Simulation summary

β-Si3N4(0001) with 6.0 NH2 and 6.0 NH per nm², band of the antisymmetric Si-N stretch of N bonded to Hf and two Si (one mode per cell) at the reacting site before the step N-HfCl3* + N2H4 → N-HfCl2(NHNH2)* + HCl (earlier: HfCl4 binds at N-H and loses Cl as HCl), 1.5 nm² cell; r2SCAN+rVV10 (remark: such values missed their lab check in r2SCAN+rVV10); band position (harmonic approximation): 1045 1/cm; harmonic band position after H → D exchange: 1044 1/cm
wurtzite GaN (P63mc), (Li_i + Fe_Ga) complex, charge 0, Cs symmetry, local vibrational mode: the 2nd highest of 6, mostly of atoms other than the defect's Li; r2SCAN meta-GGA (remark: may lie within the host's longitudinal optical band); harmonic wavenumber ν̃: 750 1/cm; harmonic mode frequency ω (defect Li as ⁶Li instead of ⁷Li): 755 1/cm
clean Ru(0001), band of the O-C stretch of CH bonded to two C and O (mixed with the C-C stretch of CH3 bonded to C; rock of CH3 bonded to C; one mode per cell) at the reacting site after the step AlMe2(OiPr) → AlMe(OiPr)* + Me*, 1.0 nm² per periodic cell; r2SCAN+rVV10 (remark: such values missed their lab check in r2SCAN+rVV10; the product may have lower forms); band position (harmonic approximation): 953 1/cm; harmonic band position after H → D exchange: 824 1/cm
clean Si(001)-2×1, band of the bend of GeH bonded to three Si (2 modes per cell) at the reacting site after the step SnH4(g) → SnH3* + H* (at neighbouring atoms of two dimers in one row (bare Ge and bare Ge)), 2.4 nm² cell; DFT (PBEsol) (remark: the product may have lower forms); intensity-weighted average harmonic wavenumber: 540 1/cm
amorphous SiO2 surface with 4.1 OH groups per nm², gain peak (mostly the antisymmetric C-H stretch of CH3 bonded to Si) in the infrared difference spectrum (after less before, reacting groups only, field normal to the surface, 20 cm-1 line width) of the step O-H* + SiMe3Cl → O-SiMe3* + HCl, 1.5 nm² per periodic cell; r2SCAN+rVV10 (remark: such values missed their lab check in r2SCAN+rVV10; one small patch, and a learned potential made the glass; the product may have lower forms); band position (harmonic approximation): 3098 1/cm
cubic BAs (F-43m), C on As's site next to interstitial H, charge 0, C3v symmetry, local vibrational mode: the highest of 9, mainly a stretch of C-H; PBEsol at r2SCAN's lattice (remark: rough, as the stretch pulls hard on its neighbours); harmonic vibrational frequency (64-site supercell, single k-point): 1875 1/cm
4H-SiC(0001):OH (1 OH per top Si), band of the Si-O stretch of OH bonded to Si (3 modes per cell) at the reacting site before the step O-H* + SiMe3(NMe2) → O-SiMe3* + HNMe2, 1.0 nm² per periodic cell; r2SCAN+rVV10 (remark: an idealized termination); intensity-weighted average harmonic wavenumber: 878 1/cm; harmonic band position after H → D exchange: 876 1/cm
C (Fd-3m), (C_i + S_C) complex, charge +2, C1 symmetry, local vibrational mode: the 3rd highest of 3 found about its light atoms, mostly of atoms other than the defect's C; HSE06 at r2SCAN's lattice; harmonic wavenumber ν̃: 1521 1/cm
ZB GaAs, (C_As + As_Ga) complex, charge +1, C3v symmetry, local vibrational mode: the highest of 2, 2-fold degenerate; HSE06 at r2SCAN's lattice; harmonic vibrational frequency (64-site supercell, single k-point): 536 1/cm
otherwise clean Si0.25Ge0.75(001)-2×1, band of the Si-H stretch of SiH bonded to two Ge and Si (one mode per cell) at the reacting site before the step H* + H* → H2(g) (at neighbouring atoms of two dimers in one row (Si-H and Si-H)), 2.5 nm² per periodic cell; rev-vdW-DF2; band position (harmonic approximation): 2081 1/cm
clean Mo(110), band of the skeletal bend at Ru bonded to six C and three Mo (one mode per cell) at the reacting site after the step Ru(dmbd)(CO)3 → Ru(dmbd)(CO)2* + CO* (dmbd = 2,3-dimethylbutadiene), 1.1 nm² per periodic cell; rev-vdW-DF2 (remark: such values missed their lab check in r2SCAN+rVV10; the product may have lower forms); band position (harmonic approximation): 447 1/cm
(0001)-oriented α-Al2O3 with a hydroxylated surface (15.3 bridging OH sites/nm²), band of the O-H stretch of weakly hydrogen-bonded OH bonded to two Al (the higher in wavenumber of 2 such; one mode per cell) at the reacting site before the step O-SiMe3* + TiCl4 → O-TiCl3* + SiMe3Cl (earlier: SiMe3(NMe2) binds at O-H and loses NMe2 as HNMe2), 1.4 nm² per periodic cell; DFT (PBEsol) (remark: such values missed their lab check in r2SCAN+rVV10); band position (harmonic approximation): 3744 1/cm
unpassivated Ge(100) reconstructed into asymmetric dimers with p(2×2) periodicity, band of the rock of CH2 bonded to C and N (mixed with the rock of CH3 bonded to C; the lower in wavenumber of 2 such; 4 modes per cell) at the reacting site after the step Hf(NEtMe)4 → Hf(NEtMe)3* + NEtMe*, 1.3 nm² per periodic cell; rev-vdW-DF2 (remark: the product may have lower forms); intensity-weighted average harmonic wavenumber: 768 1/cm
zinc-blende AlAs (F-43m), (Vac_Al + O_As) complex, charge -2, C3v symmetry, local vibrational mode: the highest of 4, 2-fold degenerate; HSE06 at r2SCAN's lattice; harmonic vibrational frequency (64-site supercell, single k-point): 465 1/cm
h-BN, (C_B + Al_B) complex, at the measured lattice, charge -1, C1 symmetry, local vibrational mode: the only one; RPBE (remark: the defect's name may not fit its relaxed structure; may lie within the host's longitudinal optical band); harmonic wavenumber ν̃: 1540 1/cm
periclase (MgO), (Vac_O + B_Mg) complex, charge 0, Cs symmetry, local vibrational mode: the highest of 2; PBEsol at r2SCAN's lattice (remark: its lab check passed, but had no case like this); harmonic wavenumber ν̃: 766 1/cm
clean Al(111), loss peak (mostly the symmetric C-H stretch of CH3 bonded to Si) in the infrared difference spectrum (after less before, reacting groups only, field normal to the surface, 20 cm-1 line width) of the step SiMe3* → SiMe2* + Me* (earlier: SiMe3(NMe2) dissociates at its bond to NMe2), 1.1 nm² per periodic cell; r2SCAN+rVV10 (remark: such values missed their lab check in r2SCAN+rVV10; the product may have lower forms); band position (harmonic approximation): 3006 1/cm
A-type La2O3, (H_i + Y_La) complex, charge +1, C1 symmetry, local vibrational mode: the 3rd highest of 3, a bend or wag of H across its bond to O; RPBE at r2SCAN's lattice; harmonic wavenumber ν̃: 661 1/cm
bromellite (BeO), (H_i + B_Be) complex, charge -4, C1 symmetry, local vibrational mode: the highest of 2, mainly a stretch of B-H; HSE06 at r2SCAN's lattice (remark: the structure may be metastable in r2SCAN); harmonic wavenumber ν̃: 2878 1/cm
clean Rh(111), band of the up-and-down vibration of H bonded to three Rh (one mode per cell) at the reacting site before the step C5H5* + H* → CpH (earlier: CpH dissociates at a bond to H), 1.0 nm² per periodic cell; DFT (PBEsol) (remark: such values missed their lab check in r2SCAN+rVV10); band position (harmonic approximation): 1126 1/cm
HfO2(001) (monoclinic, hydroxylated, 7.6 bridging OH/nm²), band of the antisymmetric Hf-O stretch of O bonded to two Hf and Mo (mixed with the antisymmetric Mo-O stretch of O bonded to two Hf and Mo; the higher in wavenumber of 2 such; one mode per cell) at the reacting site after the step O-H* + O-MoO2Cl* → (O)2MoO2* + HCl (earlier: MoO2Cl2 binds at O-H and loses Cl as HCl), 1.1 nm² per periodic cell; DFT (PBEsol) (remark: such values missed their lab check in r2SCAN+rVV10; the product may have lower forms); band position (harmonic approximation): 637 1/cm
wurtzite ZnO (P63mc), (Li_Zn + Al_Zn) complex, charge 0, Cs symmetry, local vibrational mode: the 6th highest of 10, in a phonon gap; r2SCAN meta-GGA (remark: its lab check passed, but had no case like this); harmonic wavenumber ν̃: 359 1/cm; harmonic mode frequency ω (defect Li as ⁶Li instead of ⁷Li): 362 1/cm; harmonic LVM frequency with one ¹⁶O located 1.94 Å from the defect Li replaced by ¹⁸O: 355 1/cm
bixbyite In2O3, (O_i + O_i) complex, charge -2, C1 symmetry, local vibrational mode: the highest of 5, mainly a stretch of O-O; HSE06 at r2SCAN's lattice (remark: its lab check passed, but had no case like this); harmonic vibrational frequency (80-site supercell, single k-point): 993 1/cm
amorphous InGaZnO4 surface with 6.9 OH groups per nm², band of the bend of OH bonded to two Zn (the lower in wavenumber of 2 such; one mode per cell) at the reacting site before the step O-H* + O-SiH3* → (O)2SiH2* + H2 (earlier: SiH3(NiPr2) binds at O-H and loses NiPr2 as HNiPr2), 1.2 nm² per periodic cell; rev-vdW-DF2 (remark: such values missed their lab check in r2SCAN+rVV10; one small patch, and a learned potential made the glass; less sure, as it couples to atoms that were held); band position (harmonic approximation): 727 1/cm